Calculated properties

rev-vdW-DF2 gives the reaction ZrHI3* → ZrI3* + H* on Al-terminated D023-ZrAl3(110) a breaking Zr-H bond distance at the TS of 2.88 Å, a rigid-slab imaginary frequency at the first-order saddle point, given as a positive number of 277 cm^-1, a transition-state net Bader charge of the adsorbate of -1.29 e and a ZPE(TS) − ZPE(reactant state) of -0.06 eV.